According to B3LYP, Ag2VNbO6 [Fm-3m, cubic] has a calculated band gap Eg of 1.82 eV.
According to PBE, Sn3Ge3N8 [P-6] (+1% biaxial strain in the (0001) plane) (remark: doubtful) has a harmonic average of the effective mass of holes over crystal directions of 1.596 m_e.
At the PET-OMat-S (machine-learned potential) level, HfWO4 [P21, monoclinic] shows a V/N of 11.7 Å^3/atom.
According to SevenNet-l3i5 (machine-learned potential), Mg3Zn4O7 [R3m, rhombohedral] (R3m order with 29% unlike pairs) (remark: without LO-TO splitting) has a top zone-centre optical mode of 595 cm^-1.